formula	space group	method	B0 [GPa]
Pb2HgCrO6	P-1	r²SCAN+rVV10	34
NaCd2ScHf2S8	P2221	r²SCAN+rVV10	70
Zr2N2Te	P63/mmc	r2SCAN meta-GGA	140
Ga8Ti7OsO28	P1	r2SCAN meta-GGA	106